Formula; Space group; Functional; Result
Cu4Zn2SnPbS8; Pm; r2SCAN; "mass density 4.961 g/cc; mean NN distance 2.320 Å; a 6.338 Å; lattice constant b 7.674 Å; c 6.658 Å; β angle of the conventional unit cell 90.18 degrees"
Fe10SnSi; C2/m; PBEsol; "mass density 8.469 g/cc; mean NN distance 2.414 Å; a 7.897 Å; lattice constant b 5.957 Å; c 6.193 Å; β angle of the conventional unit cell 108.4 degrees"
Pb2GeO4; Fddd; PBEsol; "mass density 8.095 g/cc; mean NN distance 1.966 Å; a 6.928 Å; lattice constant b 9.866 Å; c 13.23 Å; average distance from Pb to its 6 nearest neighbors 2.562 Å"
Zr₂TiS₄Se₂; Cm, No. 8; HSE06+D3; "mass density 4.161 g/cc; mean NN distance 2.504 Å; a 18.76 Å; lattice constant b 3.614 Å; c 6.079 Å; β angle of the conventional unit cell 90.30 degrees"
Sc₄Mn₄Si₃Ge; Pm, No. 6; r2SCAN; "mass density 4.538 g/cc; mean NN distance 2.615 Å; a 6.740 Å; lattice constant b 3.864 Å; c 7.819 Å; β angle of the conventional unit cell 90.18 degrees"
KScSeS; C2/m, No. 12; r2SCAN; "mass density 3.299 g/cc; mean NN distance 2.792 Å; a 14.98 Å; lattice constant b 3.914 Å; c 6.773 Å; β angle of the conventional unit cell 98.53 degrees"
MgCdZn₄P₄; C2/m, No. 12; r2SCAN; "mass density 4.887 g/cc; mean NN distance 2.482 Å; a 14.82 Å; lattice constant b 3.943 Å; c 6.829 Å; β angle of the conventional unit cell 117.3 degrees"
Pd₆MnNiS₈; P2/m, No. 10; r2SCAN; "mass density 6.084 g/cc; mean NN distance 2.307 Å; a 6.386 Å; lattice constant b 6.610 Å; c 6.527 Å; β angle of the conventional unit cell 92.38 degrees"